Q: What does DFT-LDA give for niobium at the vanadium position (Nb_{V}) (12-fold site) in V5Sb4 [#87] (1 in 15) (remark: doubtful: it includes the strain energy of another functional's geometry)?
A: The energy of substitution is -0.29 eV.

Task: estimate the PET-MAD-S 1.6 (machine-learned potential) result for hafnium at the vanadium position (Hf_{V}) in V6WSi [#200] (1 in 24).
Answer: energy of substitution 0.55 eV

Q: What does GGA-PBEsol give for gallium at the zinc position (GaZn) (next to 10 Zn) in MgHfZn11 [#2] (1 in 22)?
A: The energy of substitution is 0.26 eV.

Q: What does optB88-vdW give for tellurium at the copper position (TeCu) in wurtz-stannite Cu2HgSiS4 (1 in 8) (remark: doubtful: it includes the strain energy of another functional's geometry)?
A: The energy of substitution is 2.38 eV.

Task: estimate the HSE06+D3(BJ) result for arsenic at the selenium position (AsSe) (6-fold site) in Sb2Se2Te [#160] (1 in 14) (remark: doubtful: it includes the strain energy of another functional's geometry).
Answer: energy of substitution 1.10 eV

Task: estimate the GGA-PBEsol result for Pb substituting for Ge in BaPdGeSi2 [I4mm] (1 in 5).
Answer: energy of substitution 0.69 eV

Task: estimate the BEEF-vdW result for copper at the palladium position (CuPd) (site 1 of 4) in Ti2NbPd8 [#2] (1 in 24) (remark: doubtful: it includes the strain energy of another functional's geometry).
Answer: energy of substitution 0.62 eV

Q: What does PET-MAD-S 1.6 (machine-learned potential) give for calcium at the magnesium position (CaMg) (4-fold site) in Mg3Nb6O11 [#164] (1 in 6)?
A: The energy of substitution is -0.51 eV.

Q: What does PET-MAD-S 1.6 (machine-learned potential) give for tin at the molybdenum position (SnMo) in cubic perovskite BaMoO3 (1 in 8)?
A: The energy of substitution is 1.75 eV.

Q: What does rVV10 give for selenium at the tellurium position (SeTe) (3-fold site) in Sn2Te3 [#166] (1 in 21)?
A: The energy of substitution is -0.23 eV.

Task: estimate the SevenNet-l3i5 (machine-learned potential) result for magnesium at the titanium position (MgTi) in Ti2NbTa2C5 [#166] (1 in 8).
Answer: energy of substitution 3.28 eV

Task: estimate the GGA-PBEsol result for Sc substituting for Ta in C15 TaV2 [Fd-3m] (1 in 8).
Answer: energy of substitution 1.48 eV

Q: What does r²SCAN give for hafnium at the rhodium position (HfRh) in Ti2Rh [#139] (1 in 9)?
A: The energy of substitution is 3.28 eV.

Task: estimate the MACE-MPA-0 (machine-learned potential) result for aluminum at the germanium position (AlGe) (site 5 of 5) in Ge13Si [#146] (1 in 52).
Answer: energy of substitution 0.20 eV

Q: What does r²SCAN give for bismuth at the phosphorus position (BiP) in Ca5SbP2 [#69] (1 in 8)?
A: The energy of substitution is 1.46 eV.

Task: estimate the PET-OMat-S (machine-learned potential) result for cadmium at the silver position (CdAg) in Fe2AgS3 [#64] (1 in 4).
Answer: energy of substitution -0.44 eV

Task: estimate the r²SCAN result for indium at the palladium position (InPd) in FePd2Ni7 [#10] (1 in 6).
Answer: energy of substitution -0.42 eV

Task: estimate the r²SCAN result for scandium at the lanthanum position (ScLa) in a sheet of LaTlI (1 in 8) (remark: doubtful: a reported test of magnetic order or of stability may not show what is said of it).
Answer: energy of substitution 1.41 eV

Q: What does SOGGA11 give for Te substituting for S (next to 2 Sn and 1 Zr) in ZrTiSn2S8 [P2/m] (1 in 16) (remark: doubtful: it includes the strain energy of another functional's geometry)?
A: The energy of substitution is 0.50 eV.

Task: estimate the r²SCAN result for O substituting for N (site 3 of 3) in In3Ga2N5 [Imm2] (1 in 15).
Answer: energy of substitution -2.09 eV

Q: What does MACE-MPA-0 (machine-learned potential) give for antimony at the tin position (SbSn) in La9AlSn2 [#123] (1 in 4)?
A: The energy of substitution is -0.53 eV.

Task: estimate the r²SCAN result for Cd substituting for Hg in RhHg2 [P4/mmm] (1 in 16).
Answer: energy of substitution -0.28 eV

Task: estimate the GGA-PBEsol result for magnesium at the tin position (MgSn) in fluorite-type PtSn2 (1 in 16) (remark: doubtful).
Answer: energy of substitution -0.85 eV

Task: estimate the HSE result for Pb substituting for Ag in BeAg2SnTe4 [I-42m] (1 in 8) (remark: doubtful: it includes the strain energy of another functional's geometry).
Answer: energy of substitution 0.80 eV

Q: What does GGA-PBEsol give for tin at the aluminum position (SnAl) (next to 8 Al and 4 Zr) in ZrTi2Al5 [#139] (1 in 25)?
A: The energy of substitution is 0.51 eV.

Task: estimate the PET-OMat-S (machine-learned potential) result for Pt substituting for Pd in LaPdCuSn2 [Cmme] (1 in 6).
Answer: energy of substitution -0.27 eV

Q: What does DFT-LDA give for cadmium at the thallium position (CdTl) (site 1 of 2) in Tl6SI4 [#128] (1 in 24) (remark: doubtful: it includes the strain energy of another functional's geometry)?
A: The energy of substitution is 1.29 eV.

Q: What does HSE give for germanium at the indium position (GeIn) in InBi [#129] (1 in 16) (remark: doubtful: it includes the strain energy of another functional's geometry)?
A: The energy of substitution is 0.60 eV.

Q: What does HSE give for silver at the tantalum position (AgTa) in M'-YTaO4 [#13] (1 in 4)?
A: The energy of substitution is 14.66 eV.

Task: estimate the BEEF-vdW result for indium at the zinc position (InZn) in Ni4Cu3Zn [#139] (1 in 4) (remark: doubtful: it includes the strain energy of another functional's geometry).
Answer: energy of substitution 0.13 eV

Q: What does r²SCAN give for Ga substituting for Ir in B2 IrAl [Pm-3m] (1 in 16)?
A: The energy of substitution is 2.81 eV.

Q: What does MACE-MPA-0 (machine-learned potential) give for Ga substituting for Ge (site 1 of 3) in La2Pd3AgGe4 [C222] (1 in 12)?
A: The energy of substitution is -0.07 eV.